## N_O substitutional defect near the Al2O3/Al0.25Ga0.75N(0001) interface, interface 2 between Al0.25Ga0.75N (N face, (000-1)) and amorphous Al2O3, 1.7 Å into the Al2O3, 3 Al nearest neighbours
DFT-HSE06 results
remark: one site in one model; includes a wider rearrangement of the stack; not converged with the cell's size; this method missed its lab check; includes rebonding
total mass-weighted displacement, +2/0: 12.1 amu^½ Å

## 4H-silicon carbide, complex formed by F in an interstitial position and a Si monovacancy, at a hexagonal (h) Si lattice site, total spin moment 0 μB in the +1 charge state and 1 μB in the 0 charge state
DFT-r2SCAN results
remark: the same atoms are lower as another defect; the spin is unsure
offset ΔQ of the potential energy curve minima for charge states +1 and 0: 0.69 amu^½ Å
max. atomic displacement, +1/0: 0.11 Å

## β-gallium oxide, complex formed by an O monovacancy and a Zr atom occupying a Ga lattice site, on a 6-coordinated Ga (⟨Ga–O⟩ = 2.00 Å) and a 4-coordinated O (⟨O–Ga⟩ = 2.01 Å), M = 1 μB (q = +2) and 0 μB (q = +1), metastable structure at q = +2, +1
DFT-r2SCAN results
remark: one charge is never the lowest (negative U); the pair isn't bound at some charges
offset ΔQ of the potential energy curve minima for charge states +2 and +1: 3.45 amu^½ Å
max. atomic displacement, +2/+1: 0.31 Å

## monoclinic zirconia, Tc atom occupying a Zr lattice site, spin-polarized, total moment 2 μB at charge state -3 and 1 μB at charge state -4, not the lowest-energy structure but a metastable one at charge state -3
DFT-r2SCAN results
remark: one charge is never the lowest (negative U)
offset ΔQ of the potential energy curve minima for charge states -3 and -4: 7.89 amu^½ Å
max. atomic displacement, -3/-4: 0.91 Å

## IGZO (P2/m), complex formed by an O self-interstitial and an Al atom occupying a Ga lattice site, cation-ordered structure, total magnetic moment 1 μB for q = -1 and 0 μB for q = -2, metastable configuration at q = -2
DD-r2SCAN results
remark: one charge is never the lowest (negative U); the pair isn't bound at some charges
offset ΔQ of the potential energy curve minima for charge states -1 and -2: 6.50 amu^½ Å
max. atomic displacement, -1/-2: 0.76 Å

## O_i point defect near the interface of a-Al2O3 on a-SiO2, inside the amorphous Al2O3 film, 2.0 Å off interface 1, +1 state bonded to 1 aluminum and 1 oxygen, -2 state bonded to 3 aluminum
DFT-HSE06 results
remark: one site in one model; a metastable level; includes a wider rearrangement of the stack; not converged with the cell's size; its depth differs with its charge; this method missed its lab check; includes rebonding
total mass-weighted displacement, 0/-1: 18.3 amu^½ Å

## interstitial H near the orthorhombic HfO2(100)/amorphous Al2O3 interface, within amorphous Al2O3, 3.5 Å off interface 1, attached to 1 O in charge state q = +1, to 2 Al in charge state q = -1
DFT-HSE06 results
remark: one site in one model; its depth differs with its charge; this method missed its lab check; includes rebonding
total mass-weighted displacement, +1/-1: 10.4 amu^½ Å

## α-quartz silica, complex formed by a Si monovacancy and a Sn atom occupying a Si lattice site, M_tot = 0 μ_B at q = -2, M_tot = 1 μ_B at q = -3
DFT-HSE06 results
remark: the same atoms are lower as another defect; it has rearranged away from the named sites; one charge is never the lowest (negative U); an unsure charge correction
offset ΔQ of the potential energy curve minima for charge states -2 and -3: 10.36 amu^½ Å
max. atomic displacement, -2/-3: 1.21 Å

## diamond-cubic germanium (Fd-3m), complex formed by a substitutional N atom and a substitutional Al atom, M_tot = 0 μ_B at q = 0, M_tot = 1 μ_B at q = -1
DFT-HSE06 results
remark: one charge is never the lowest (negative U)
offset ΔQ of the potential energy curve minima for charge states 0 and -1: 5.03 amu^½ Å
max. atomic displacement, 0/-1: 0.50 Å

## β-silicon nitride, complex formed by a N monovacancy and an Al atom occupying a Si lattice site, N site, CN = 3 (Si), d_avg = 1.73 Å, M = 0 μB (q = 0), 1 μB (q = -1)
DFT-HSE06 results
offset ΔQ of the potential energy curve minima for charge states 0 and -1: 2.59 amu^½ Å
max. atomic displacement, 0/-1: 0.33 Å

## cubic diamond (carbon), substitutional Rh atom, M_tot = 0 μ_B at q = +1, M_tot = 1 μ_B at q = 0
DD-r2SCAN results
offset ΔQ of the potential energy curve minima for charge states +1 and 0: 1.44 amu^½ Å
max. atomic displacement, +1/0: 0.14 Å

## N substituting for O near the a-Al2O3/a-InGaZn4O7 interface, layer: amorphous InGaZn4O7, distance from interface 1: 6.4 Å, bonded atoms: 1 Ga + 1 In + 2 Zn
DFT-HSE06 results
remark: one site in one model; a nearby site is lower; a lower state of another sort isn't counted; includes a wider rearrangement of the stack; not converged with the cell's size; this method missed its lab check; includes rebonding
total mass-weighted displacement, +5/+2: 27.0 amu^½ Å

## α-Al2O3 (R-3c), interstitial W, net spin 0 μB at charge +4 and 1 μB at charge +3
DFT-r2SCAN results
remark: the same atoms are lower as another defect; one charge is never the lowest (negative U); the spin is unsure; it has rearranged away from the named sites
offset ΔQ of the potential energy curve minima for charge states +4 and +3: 1.70 amu^½ Å
max. atomic displacement, +4/+3: 0.14 Å

## CuAu-type In0.5Ga0.5As, As-on-Ga antisite defect, M_tot = 0 μ_B at q = +2, M_tot = 1 μ_B at q = +1
HISS results
offset ΔQ of the potential energy curve minima for charge states +2 and +1: 2.16 amu^½ Å
max. atomic displacement, +2/+1: 0.11 Å

## monoclinic HfO2 (P21/c), Ba on Hf's site next to Ta on Hf's site, net spin 1 μB at charge -2 and 2 μB at charge -3
HISS results
remark: the spin is unsure; the pair isn't bound at some charges
offset ΔQ of the potential energy curve minima for charge states -2 and -3: 1.74 amu^½ Å
max. atomic displacement, -2/-3: 0.09 Å

## silicon-I, complex formed by Ni in an interstitial position and a substitutional N atom, M_tot = 1 μ_B at q = 0, M_tot = 0 μ_B at q = -1
DFT-HSE06 results
offset ΔQ of the potential energy curve minima for charge states 0 and -1: 1.65 amu^½ Å
max. atomic displacement, 0/-1: 0.11 Å